DFT results

* TaMn4Al4Si6 (I4/mmm): r2SCAN volume per atom 12.5 Å3/atom
* olivine-type Mn2SiSe4: r2SCAN+rVV10 maximum atomic magnetic moment μ_max 4.39 Bohr magnetons, magnetisation μ0M 0.00 T, ferromagnetic stabilization energy relative to the lowest competing magnetic order -63.1 meV per magnetic atom
* LiAgGeO2 (Cm): r2SCAN volume per atom 11.2 Å3/atom
* LaCoC (P42/mmc), (113) surface, no spin: PBEsol work function φ 2.63 eV
* PbTiO2 (P2/c): r2SCAN+U+rVV10 maximum atomic magnetic moment μ_max 0.15 Bohr magnetons, magnetisation μ0M 0.01 T, magnitude of the spin polarization at the Fermi level 5 %, ferromagnetic stabilization energy relative to the lowest competing magnetic order 6 meV per magnetic atom
* V7Tc7Ni3Al4B14 (Amm2), (115) surface, no spin: r2SCAN surface formation energy 2.41 J m-2
* CaRuO5 (P21/c): r2SCAN maximum atomic magnetic moment μ_max 0.55 Bohr magnetons, magnetisation μ0M 0.00 T, ferromagnetic stabilization energy relative to the lowest competing magnetic order -19 meV per magnetic atom
* Y4ZrSi (Pbcm): r2SCAN density 4.66 g/cc, ΔE vs. competing phases 41 meV per atom, cohesive energy of the solid 4.81 eV/atom, D(EF) 0.78 per eV per atom
* Cu5MgO8 (P21/c): r2SCAN modulus of rigidity (G) 51 GPa, modulus of elasticity 133 GPa
* SrCrCoPdP3 (P2/c): r2SCAN (remark: the magnetic order is undecided) net magnetic moment μ 0.05 μ_B/atom
* SrFe4C3 (P4/mmm): PBEsol (remark: the magnetic order is undecided) maximum atomic magnetic moment μ_max 0.78 Bohr magnetons, magnetisation μ0M 0.00 T, magnitude of the spin polarization at the Fermi level 0.00 %, ferromagnetic stabilization energy relative to the lowest competing magnetic order -1 meV per magnetic atom
* Cu3HfO5 (Cm): r2SCAN computed minimum direct band gap 0.82 eV